hexagonal BaAl2O4 (space group P63) by Meep, on r²SCAN with the gap of HSE06 => wire-grid extinction ratio at 193 nm 0.1 dB, wire-grid transmittance at 193 nm 95 %
Hf3Cu4Si2 (space group P-62m) by r2SCAN => volume 15 Å³ per atom
CdO (space group Pm-3m) by r2SCAN => density 8.85 g/cm³, energy above competing phases 424 meV/atom, cohesive energy 2.79 eV/atom, states at Fermi level 0.06 per eV per atom; vs observed: CdO (Fm-3m): cohesive energy = 147.5 kcal/mol (atomization energy per formula unit); CdO (cubic, Fm-3m): density = 8150 kg/m³ (298 K)
orthorhombic La₂Rh (001) surface (space group Pnma, No. 62) by r2SCAN => surface energy 0.7 J/m²
Ag2AlBS4 (space group I-4) by AMSET without the carriers' screening of phonons (r²SCAN's bands fitted to HSE06's, with spin-orbit coupling) => mobility of holes at 600 K by AMSET 6 cm²/(V s), peak power factor with holes at 600 K by AMSET 10.5 μW/(cm K²), Seebeck coefficient with 10¹⁹ holes per cm³ at 600 K by AMSET 513 μV/K, peak figure of merit with holes at 600 K for an assumed lattice 0.46, mobility of holes at 600 K by AMSET along the second-best axis 7 cm²/(V s), rate at which polar phonons scatter holes in the pure crystal at 600 K 200.9 per ps
orthorhombic Cd₂ZnSe₃ (space group Imm2, No. 44) by AMSET without the carriers' screening of phonons (r²SCAN's bands fitted to HSE06's, with spin-orbit coupling) => mobility of electrons at 600 K by AMSET 157 cm²/(V s), peak power factor with electrons at 600 K by AMSET 4.1 μW/(cm K²), Seebeck coefficient with 10¹⁹ electrons per cm³ at 600 K by AMSET -145 μV/K, peak figure of merit with electrons at 600 K for an assumed lattice 0.20, mobility of electrons at 600 K by AMSET along the second-best axis 158 cm²/(V s), rate at which polar phonons scatter electrons in the pure crystal at 600 K 80.4 per ps
orthorhombic Cs₂PdBi₂ (space group Cmcm, No. 63) by r²SCAN+rVV10 => formation energy -0.5 eV per atom
tetragonal AgAl₃As₂Te₂ (space group P4̄m2, No. 115) by r2SCAN => formation energy -0.5 eV per atom
CaLaFeSbO6 (space group P1) by HSE06, on the structure from r²SCAN+U => electronic permittivity 4.02
Hf3N4 (space group Fd-3m), (100) surface by r2SCAN (remark: may be polar) => surface energy 2.4 J/m²
Cd2SnSiP4 (space group I-4) by PBEsol, with HSE06's band energies => weighted hole mobility 99 cm²/(V s), hole mobility in the basal plane, where the crystal is tetragonal, trigonal or hexagonal 110 cm²/(V s)
tetragonal AgMg₂AlSe₄ (space group I4̄2m, No. 121) by AMSET without the carriers' screening of phonons (r²SCAN's bands fitted to HSE06's, with spin-orbit coupling) => mobility of electrons at 600 K by AMSET 85 cm²/(V s), peak power factor with electrons at 600 K by AMSET 3.7 μW/(cm K²), Seebeck coefficient with 10¹⁹ electrons per cm³ at 600 K by AMSET -187 μV/K, peak figure of merit with electrons at 600 K for an assumed lattice 0.19, mobility of electrons at 600 K by AMSET along the second-best axis 83 cm²/(V s), rate at which polar phonons scatter electrons in the pure crystal at 600 K 95.5 per ps